Relaxed structures from a DFT study of CuBe (Pm-3m); in shear on (110) along [001]

They can include metastable forms, forms that only their symmetry keeps from distorting, and reference structures, such as a clean host or a free molecule. Many lattices were held, and may come from another functional.

The crystal (CuBe), relaxed in r2SCAN with its shear strain held at 1.4% and its other strains free:
{"group": "C2/m", "cell": {"a": 3.78, "b": 3.779, "c": 2.671, "beta": 90.8}, "sites": [["Be", "2d", 0, 0.5, 0.5], ["Cu", "2a", 0, 0, 0]]}

The crystal (CuBe), relaxed in r2SCAN with its shear strain held at 3.5% and its other strains free:
{"group": "C2/m", "cell": {"a": 3.788, "b": 3.78, "c": 2.666, "beta": 92.0}, "sites": [["Be", "2d", 0, 0.5, 0.5], ["Cu", "2a", 0, 0, 0]]}

The crystal (CuBe), relaxed in r2SCAN with its shear strain held at 7% and its other strains free:
{"group": "C2/m", "cell": {"a": 3.82, "b": 3.785, "c": 2.653, "beta": 93.97}, "sites": [["Be", "2d", 0, 0.5, 0.5], ["Cu", "2a", 0, 0, 0]]}

The crystal (CuBe), relaxed in r2SCAN with its shear strain held at 10.5% and its other strains free:
{"group": "C2/m", "cell": {"a": 3.874, "b": 3.796, "c": 2.626, "beta": 95.88}, "sites": [["Be", "2d", 0, 0.5, 0.5], ["Cu", "2a", 0, 0, 0]]}

The crystal (CuBe), relaxed in r2SCAN with its shear strain held at 14% and its other strains free:
{"group": "C2/m", "cell": {"a": 3.944, "b": 3.817, "c": 2.59, "beta": 97.71}, "sites": [["Be", "2d", 0, 0.5, 0.5], ["Cu", "2a", 0, 0, 0]]}

The crystal (CuBe), relaxed in r2SCAN with its shear strain held at 17.5% and its other strains free:
{"group": "C2/m", "cell": {"a": 4.016, "b": 3.83, "c": 2.565, "beta": 99.48}, "sites": [["Be", "2d", 0, 0.5, 0.5], ["Cu", "2a", 0, 0, 0]]}

The crystal (CuBe), relaxed in r2SCAN with its shear strain held at 21% and its other strains free:
{"group": "C2/m", "cell": {"a": 4.096, "b": 3.843, "c": 2.538, "beta": 101.17}, "sites": [["Be", "2d", 0, 0.5, 0.5], ["Cu", "2a", 0, 0, 0]]}

The crystal (CuBe), relaxed in r2SCAN with its shear strain held at 28% and its other strains free:
{"group": "C2/m", "cell": {"a": 4.265, "b": 3.872, "c": 2.491, "beta": 104.36}, "sites": [["Be", "2d", 0, 0.5, 0.5], ["Cu", "2a", 0, 0, 0]]}

The crystal (CuBe), relaxed in r2SCAN with its shear strain held at 24.5% and its other strains free:
{"group": "C2/m", "cell": {"a": 4.181, "b": 3.858, "c": 2.512, "beta": 102.79}, "sites": [["Be", "2d", 0, 0.5, 0.5], ["Cu", "2a", 0, 0, 0]]}

The crystal (CuBe), relaxed in PBEsol with its shear strain held at 1.4% and its other strains free:
{"group": "C2/m", "cell": {"a": 3.77, "b": 3.769, "c": 2.664, "beta": 90.8}, "sites": [["Be", "2d", 0, 0.5, 0.5], ["Cu", "2a", 0, 0, 0]]}

The crystal (CuBe), relaxed in PBEsol with its shear strain held at 3.5% and its other strains free:
{"group": "C2/m", "cell": {"a": 3.779, "b": 3.77, "c": 2.659, "beta": 92.0}, "sites": [["Be", "2d", 0, 0.5, 0.5], ["Cu", "2a", 0, 0, 0]]}

The crystal (CuBe), relaxed in PBEsol with its shear strain held at 7% and its other strains free:
{"group": "C2/m", "cell": {"a": 3.811, "b": 3.776, "c": 2.645, "beta": 93.97}, "sites": [["Be", "2d", 0, 0.5, 0.5], ["Cu", "2a", 0, 0, 0]]}

The crystal (CuBe), relaxed in PBEsol with its shear strain held at 10.5% and its other strains free:
{"group": "C2/m", "cell": {"a": 3.866, "b": 3.788, "c": 2.617, "beta": 95.87}, "sites": [["Be", "2d", 0, 0.5, 0.5], ["Cu", "2a", 0, 0, 0]]}

The crystal (CuBe), relaxed in PBEsol with its shear strain held at 14% and its other strains free:
{"group": "C2/m", "cell": {"a": 3.933, "b": 3.804, "c": 2.586, "beta": 97.71}, "sites": [["Be", "2d", 0, 0.5, 0.5], ["Cu", "2a", 0, 0, 0]]}

The crystal (CuBe), relaxed in PBEsol with its shear strain held at 17.5% and its other strains free:
{"group": "C2/m", "cell": {"a": 4.007, "b": 3.818, "c": 2.559, "beta": 99.47}, "sites": [["Be", "2d", 0, 0.5, 0.5], ["Cu", "2a", 0, 0, 0]]}

The crystal (CuBe), relaxed in PBEsol with its shear strain held at 21% and its other strains free:
{"group": "C2/m", "cell": {"a": 4.087, "b": 3.83, "c": 2.533, "beta": 101.17}, "sites": [["Be", "2d", 0, 0.5, 0.5], ["Cu", "2a", 0, 0, 0]]}

The crystal (CuBe), relaxed in PBEsol with its shear strain held at 28% and its other strains free:
{"group": "C2/m", "cell": {"a": 4.256, "b": 3.858, "c": 2.486, "beta": 104.36}, "sites": [["Be", "2d", 0, 0.5, 0.5], ["Cu", "2a", 0, 0, 0]]}

The crystal (CuBe), relaxed in PBEsol with its shear strain held at 24.5% and its other strains free:
{"group": "C2/m", "cell": {"a": 4.172, "b": 3.844, "c": 2.507, "beta": 102.79}, "sites": [["Be", "2d", 0, 0.5, 0.5], ["Cu", "2a", 0, 0, 0]]}

The crystal (CuBe), relaxed in RPBE with its shear strain held at 1.4% and its other strains free:
{"group": "C2/m", "cell": {"a": 3.848, "b": 3.847, "c": 2.719, "beta": 90.8}, "sites": [["Be", "2d", 0, 0.5, 0.5], ["Cu", "2a", 0, 0, 0]]}

The crystal (CuBe), relaxed in RPBE with its shear strain held at 3.5% and its other strains free:
{"group": "C2/m", "cell": {"a": 3.857, "b": 3.849, "c": 2.713, "beta": 92.0}, "sites": [["Be", "2d", 0, 0.5, 0.5], ["Cu", "2a", 0, 0, 0]]}

The crystal (CuBe), relaxed in RPBE with its shear strain held at 7% and its other strains free:
{"group": "C2/m", "cell": {"a": 3.89, "b": 3.854, "c": 2.699, "beta": 93.97}, "sites": [["Be", "2d", 0, 0.5, 0.5], ["Cu", "2a", 0, 0, 0]]}

The crystal (CuBe), relaxed in RPBE with its shear strain held at 10.5% and its other strains free:
{"group": "C2/m", "cell": {"a": 3.946, "b": 3.865, "c": 2.672, "beta": 95.87}, "sites": [["Be", "2d", 0, 0.5, 0.5], ["Cu", "2a", 0, 0, 0]]}

The crystal (CuBe), relaxed in RPBE with its shear strain held at 14% and its other strains free:
{"group": "C2/m", "cell": {"a": 4.016, "b": 3.883, "c": 2.64, "beta": 97.71}, "sites": [["Be", "2d", 0, 0.5, 0.5], ["Cu", "2a", 0, 0, 0]]}

The crystal (CuBe), relaxed in RPBE with its shear strain held at 17.5% and its other strains free:
{"group": "C2/m", "cell": {"a": 4.091, "b": 3.896, "c": 2.613, "beta": 99.47}, "sites": [["Be", "2d", 0, 0.5, 0.5], ["Cu", "2a", 0, 0, 0]]}

The crystal (CuBe), relaxed in RPBE with its shear strain held at 21% and its other strains free:
{"group": "C2/m", "cell": {"a": 4.172, "b": 3.909, "c": 2.587, "beta": 101.16}, "sites": [["Be", "2d", 0, 0.5, 0.5], ["Cu", "2a", 0, 0, 0]]}

The crystal (CuBe), relaxed in RPBE with its shear strain held at 28% and its other strains free:
{"group": "C2/m", "cell": {"a": 4.345, "b": 3.937, "c": 2.541, "beta": 104.35}, "sites": [["Be", "2d", 0, 0.5, 0.5], ["Cu", "2a", 0, 0, 0]]}

The crystal (CuBe), relaxed in RPBE with its shear strain held at 24.5% and its other strains free:
{"group": "C2/m", "cell": {"a": 4.26, "b": 3.923, "c": 2.562, "beta": 102.78}, "sites": [["Be", "2d", 0, 0.5, 0.5], ["Cu", "2a", 0, 0, 0]]}
